DFT results

Within Boltzmann equation in PET-MAD, on a structure that the potential relaxed and DFT didn't, trigonal AgBaCuS4Sn (P3_1) (temperature: 300) is found to have a mean lattice thermal conductivity at 300 K by the Boltzmann equation in a learned potential of 0.78 W/(m K), a lattice thermal conductivity in its best direction at 300 K by the Boltzmann equation in a learned potential of 0.81 W/(m K), a lattice thermal conductivity in its worst direction at 300 K by the Boltzmann equation in a learned potential of 0.77 W/(m K), a ratio of the best direction's lattice thermal conductivity to the worst's at 300 K by the Boltzmann equation in a learned potential of 1.05, a mean lattice thermal conductivity with one isotope of each element at 300 K by the Boltzmann equation in a learned potential of 0.78 W/(m K) and a mean width of the phonons, as a share of their frequency, at 300 K by the Boltzmann equation in a learned potential of 5.88 %.
tetragonal AsGa2LiTe2 (I-4m2) was studied in DD-r²SCANH with spin-orbit coupling, where its calculated band gap equals 1.58 eV.
orthorhombic BeCo2O4 (Imma) was studied in r²SCAN, where its electronic permittivity by r2SCAN equals 7.56.
The (201) surface of orthorhombic AcSSe (Pnma) was studied in r²SCAN (remark: perhaps lowered by a distortion), where its surface energy equals 0.53 J/m2.
hexagonal Nb3O6Sc (P6_322) (temperature: 300) was studied in r²SCAN, where its lattice thermal conductivity along c at 300 K by the Boltzmann equation in r2SCAN equals 11.62 W/(m K).
monoclinic BeCu2Se4Si (Pc) was studied in r²SCAN, where its rise of the highest Raman-active line for 1% of linear compression equals 22.2 cm⁻¹.
Within r²SCAN+rVV10, trigonal F12S2Si (P-3) is found to have a volume of 13.5 Å³/atom.
Within Boltzmann transport at a constant relaxation time (r²SCAN's bands fitted to HSE06's, with spin-orbit coupling), orthorhombic BiLa2O2 (Cmcm) (temperature: 300, bands: hse06, doping: 20) is found to have a peak power factor with holes at 300 K for 10 fs of 45.7 μW/(cm K²), a peak power factor with holes at 300 K for 10 fs along the best axis of 74.5 μW/(cm K²) and a ratio of the best axis's peak power factor with holes at 300 K to the worst axis's at that doping of 1000.